{"compound": "AlGaIn4P3Sb3", "space_group": "Pmm2", "method": "DFT-PBEsol", "atomic volume [Å3/atom]": 27.7}
{"compound": "Ca2Cl2Te", "space_group": "P-3m1", "method": "DFT-PBEsol", "effective mass of electrons [m_e]": 0.52}
{"compound": "CoGe4Ni3Pd4", "space_group": "I-42m", "method": "SevenNet-l3i5 (machine-learned potential)", "polycrystalline transverse sound velocity [km s⁻¹]": 1.845, "Debye characteristic temperature from elastic data [K]": 259.0}
{"compound": "Bi2GeTe4", "space_group": "R-3m", "system": "Co_Bi, 1 in 8", "method": "vdW-DF-C09", "computed largest energy gap near the Fermi level [eV]": 0.313, "computed E_gap (HOMO-LUMO) [eV]": 0.313, "measured": "undoped Bi2GeTe4 (R-3m): band gap = 0.18 eV"}
{"compound": "Au2Mn", "space_group": "Pnma", "system": "Zn_Mn, 1 in 8", "method": "DFT-HSE06", "remark": "doubtful: it includes the strain energy of another functional's geometry", "substitutional energy [eV]": 0.16}
{"compound": "TaMnFe2Co4As4", "space_group": "Pm", "method": "rMS-RPBEl", "near-Fermi-level density of states (DOS, window half-width ≈ 0.4 eV) [states/eV per atom]": 0.576, "electron spin polarization in an energy window around EF [%]": -13.60, "highest spin magnetic moment among all atomic sites [μ_B]": 3.580}
{"compound": "In4SSe2Te", "space_group": "Pm", "method": "HLE17", "effective mass of electrons [m_e]": 0.17}
{"compound": "BaBiLa(100)", "space_group": "I4/mmm", "system": "9.9 Å film", "method": "DFT-r2SCAN", "E_vac − EF [eV]": 2.37}